Simulation summary

Compound	Space group	Theory	Result
Na₃AlP₂O₈	P4̄c2, No. 116	r2SCAN+rVV10	E_form -2.60 eV per atom
YThB4C2	Pmm2	r2SCAN	r2SCAN electron-phonon resistivity at room temperature in the lowest-resistivity direction 18.38 μΩ cm; resistivity anisotropy ρ_max/ρ_min (r2SCAN) 1.53; electrical resistivity due to phonon scattering at 77 K, calculated with Ziman's formula and the r2SCAN functional 1.45 μΩ cm; temperature coefficient of the phonon-limited resistivity at room temperature in r2SCAN 0.483 % per K; Drude relaxation time at room temperature (r2SCAN) 11.8 fs; r2SCAN plasma frequency 4.44 eV
Ba3CaMoO7	P21/m	r2SCAN	ρ_calc 5.71 g cm⁻³; cohesive energy 5.73 eV per atom
PbLa2Se4	I-42d	r2SCAN	conduction-band effective mass 0.53 m_0
GaCu₂Ti₂	P4/mbm, No. 127	r2SCAN	cell volume per atom 14.5 Å³ per atom
Zr₂In₂PbS₄	P3̄m1, No. 164	r2SCAN+rVV10	E_form -1.16 eV per atom
GaCa	Cmcm, No. 63	r2SCAN	RMS Fermi velocity vF,rms 6.18 10⁵ m/s; intermediate-to-minimum plasma frequency ratio 1.2
Ti₂InNaO₆	Pmc2₁, No. 26	HSE06	cell volume per atom 10.6 Å³ per atom